Simulation summary

At the r2SCAN meta-GGA level, W3GeSi5 (space group Fmm2) (at 16 GPa) shows a lattice constant a of 4.472 Å, a lattice constant b of 13.41 Å, a lattice constant c of 7.726 Å, a density of 10.96 g/cm³, a mean distance to the nearest neighbour of 2.551 Å and a shortest distance from Si to its first shell of neighbours of 2.535 Å.
At the GGA-PBEsol level, orthorhombic Co-Fe-Al compound Co2FeAl (space group Cmcm) shows a lattice constant a of 5.600 Å, a lattice constant b of 11.28 Å, a lattice constant c of 5.643 Å, a density of 7.478 g/cm³, a mean distance to the nearest neighbour of 2.419 Å and a shortest distance from Co to another atom of 2.411 Å.
According to r2SCAN meta-GGA, V2H (space group C222) (-2.4% biaxial strain in the (100) plane) has a lattice constant a of 3.148 Å, a lattice constant b of 4.248 Å, a lattice constant c of 4.252 Å, a density of 6.011 g/cm³, a mean distance to the nearest neighbour of 1.751 Å and a shortest distance from V to its first shell of neighbours of 1.751 Å.
According to PBE+U, monoclinic AgCoAs2O7 (space group P21) has a lattice constant a of 5.186 Å, a lattice constant b of 8.730 Å, a lattice constant c of 7.451 Å and a β of the conventional cell of 110.0 °.
At the r2SCAN meta-GGA level, monoclinic La3YO6 (lanthanum yttrium oxide) (space group Cm) shows a lattice constant a of 13.78 Å, a lattice constant b of 3.884 Å, a lattice constant c of 6.680 Å, a density of 6.371 g/cm³, a mean distance to the nearest neighbour of 2.343 Å and a β of the conventional cell of 118.7 °.
According to GGA-PBE, Ba7V2Al11 (space group P-3m1) has a lattice constant a of 6.038 Å and a lattice constant c of 17.25 Å.
According to GGA-PBEsol, rhombohedral La2PbHfO6 (lanthanum lead hafnium oxide) (space group R-3) (at 3 GPa) has a lattice constant a of 6.104 Å, a lattice constant c of 14.32 Å, a density of 8.188 g/cm³ and a mean distance to the nearest neighbour of 2.158 Å.
At the GGA-PBE level, monoclinic Pb6HgZnSe8 (lead mercury zinc selenide) (space group P2/m) (-1.2% biaxial strain in the (001) plane) shows a lattice constant a of 7.520 Å, a lattice constant b of 4.375 Å, a lattice constant c of 14.54 Å, a density of 7.662 g/cm³, a mean distance to the nearest neighbour of 2.777 Å and a shortest distance from Hg to its first shell of neighbours of 2.547 Å.
At the GGA-PBE level, cubic ordered Sn0.125Si0.875 (space group P-43m) shows a lattice constant a of 5.616 Å, a density of 2.956 g/cm³, a mean distance to the nearest neighbour of 2.415 Å, a shortest distance from Sn to its first shell of neighbours of 2.547 Å and a longest distance from Sn to its first shell of neighbours of 2.547 Å.
At the GGA-PBEsol level, PbNb2O6 (space group R3) shows a lattice constant a of 10.47 Å, a lattice constant c of 11.49 Å, a density of 6.701 g/cm³, a mean distance to the nearest neighbour of 1.973 Å, a shortest distance from Pb to its first shell of neighbours of 2.303 Å and a longest distance from Pb to its first shell of neighbours of 2.910 Å. In the lab, PbNb2O6 (phase not stated) shows a density of 6.6 g/cm³ (298 K).
At the GGA-PBE level, orthorhombic Ta2WMoSi8 (tantalum tungsten molybdenum silicide) (space group Cmm2) (-1% biaxial strain in the (100) plane) shows a lattice constant a of 4.627 Å, a lattice constant b of 7.945 Å, a lattice constant c of 9.111 Å, a density of 8.591 g/cm³, a mean distance to the nearest neighbour of 2.620 Å and a shortest distance from Si to its first shell of neighbours of 2.602 Å.
According to PBE+D3(BJ), PTaF8 (space group Cmmm) (at 1.5 GPa) has a lattice constant a of 5.801 Å, a lattice constant b of 7.313 Å, a lattice constant c of 6.713 Å, a density of 4.244 g/cm³, a mean distance to the nearest neighbour of 1.849 Å and a mean distance from the P site to its 6 nearest neighbours of 2.082 Å.
According to GGA-PBE, orthorhombic Al7PAs6 (space group Imm2) (+0.5% biaxial strain in the (001) plane) has a lattice constant a of 4.055 Å, a lattice constant b of 28.37 Å, a lattice constant c of 5.671 Å, a density of 3.407 g/cm³, a mean distance to the nearest neighbour of 2.460 Å and a shortest distance from As to its first shell of neighbours of 2.478 Å.
According to GGA-PBEsol, an ultrathin sheet of ZrMoSe4 (zirconium molybdenum selenide) (+0.5% uniaxial strain in its plane, at right angles to a shortest lattice vector) (remark: doubtful: the cell may not be fully relaxed) has a lattice constant a of 3.424 Å, a mean distance to the nearest neighbour of 2.569 Å, a height between the outermost atoms of 3.467 Å, a shortest distance from Zr to its first shell of neighbours of 2.636 Å, a longest distance from Zr to its first shell of neighbours of 2.723 Å and a transverse strain in the plane of -0.101 %.
At the GGA-PBEsol level, trigonal BaSr2O3 (barium strontium oxide) (space group P-3m1) shows a lattice constant a of 3.707 Å, a lattice constant c of 9.131 Å, a density of 5.511 g/cm³, a mean distance to the nearest neighbour of 2.609 Å, a shortest distance from Ba to its first shell of neighbours of 2.699 Å and a longest distance from Ba to its first shell of neighbours of 2.699 Å.
According to GGA-PBEsol, tetragonal YBaCuRuO5 (space group P4mm) (+1.6% biaxial strain in the (001) plane) has a lattice constant a of 3.963 Å, a lattice constant c of 7.341 Å, a density of 6.780 g/cm³, a mean distance to the nearest neighbour of 2.114 Å, a shortest distance from Y to its first shell of neighbours of 2.355 Å and a longest distance from Y to its first shell of neighbours of 2.493 Å.
At the r2SCAN meta-GGA level, orthorhombic Ag-In-Sn compound Ag3In3Sn2 (space group Pmm2) (at 4 GPa) shows a lattice constant a of 4.442 Å, a lattice constant b of 6.065 Å, a lattice constant c of 6.498 Å, a density of 8.589 g/cm³, a mean distance to the nearest neighbour of 2.881 Å and a shortest distance from Ag to its first shell of neighbours of 2.786 Å.
At the GGA-PBEsol level, tetragonal CdZn2P2 (cadmium zinc phosphide) (space group P-42m) (at 5 GPa) shows a lattice constant a of 5.636 Å, a lattice constant c of 5.773 Å, a density of 5.527 g/cm³, a mean distance to the nearest neighbour of 2.428 Å, a shortest distance from Cd to its first shell of neighbours of 2.560 Å and a longest distance from Cd to its first shell of neighbours of 2.886 Å.
At the GGA-PBEsol level, cubic IrO2 (iridium oxide) (space group Pa-3) (-1% biaxial strain in the (111) plane) shows a lattice constant a of 4.843 Å, a density of 13.12 g/cm³, a mean distance to the nearest neighbour of 1.976 Å, a shortest distance from Ir to its first shell of neighbours of 1.970 Å, a longest distance from Ir to its first shell of neighbours of 1.993 Å and a strain normal to the (111) plane of 0.766 %. When unstrained IrO2 (tetragonal, P42/mnm) is measured, the density is 11.66 g/cm³.
According to r2SCAN meta-GGA, rhombohedral Ba3AsPO8 (space group R3m) (+3% uniaxial strain along [0001]) has a lattice constant a of 5.657 Å, a lattice constant c of 21.80 Å, a density of 5.325 g/cm³, a mean distance to the nearest neighbour of 1.878 Å, a shortest distance from O to its first shell of neighbours of 1.542 Å and a longest distance from O to its first shell of neighbours of 1.704 Å.
At the GGA-PBEsol level, monoclinic IrNi3GeSi3 (space group Pm) (-1.5% biaxial strain in the (001) plane) shows a lattice constant a of 5.147 Å, a lattice constant b of 3.339 Å, a lattice constant c of 5.897 Å, a density of 8.604 g/cm³, a mean distance to the nearest neighbour of 2.309 Å and a shortest distance from Ge to its first shell of neighbours of 2.298 Å.
According to GGA-PBE, monoclinic Co2Pd3Ni3Ge8 (cobalt palladium nickel germanide) (space group Pm) (-0.8% biaxial strain in the (100) plane) has a lattice constant a of 5.637 Å, a lattice constant b of 3.423 Å, a lattice constant c of 12.08 Å, a density of 8.505 g/cm³, a mean distance to the nearest neighbour of 2.400 Å and a shortest distance from Co to its first shell of neighbours of 2.385 Å.
According to r2SCAN meta-GGA, orthorhombic RuIrO4 (ruthenium iridium oxide) (space group Cmmm) (-0.75% biaxial strain in the (100) plane) has a lattice constant a of 6.376 Å, a lattice constant b of 6.313 Å, a lattice constant c of 3.124 Å, a density of 9.436 g/cm³, a mean distance to the nearest neighbour of 1.947 Å and a shortest distance from Ru to its first shell of neighbours of 1.943 Å.
At the GGA-PBEsol level, hexagonal Na2Be3S4 (sodium beryllium sulfide) (space group P-6m2) (-1.2% biaxial strain in the (0001) plane) shows a lattice constant a of 6.874 Å, a lattice constant c of 4.298 Å, a density of 1.900 g/cm³, a mean distance to the nearest neighbour of 2.194 Å, a shortest distance from S to its first shell of neighbours of 1.987 Å and a longest distance from S to its first shell of neighbours of 2.009 Å.